Computed values

SevenNet-l3i5 (machine-learned potential) predicts that monoclinic BaCoIrCu (space group Cm, No. 8) has an atomic volume of 21.0 Å^3/atom. r2SCAN predicts that monoclinic K4H2O2BrCl (space group Pm, No. 6) has a lowest optical phonon frequency at Γ (imaginary shown as negative) of 55.49 1/cm, a ⟨ε∞⟩ of 2.336 and a directionally averaged long-wavelength refractive index of 1.528.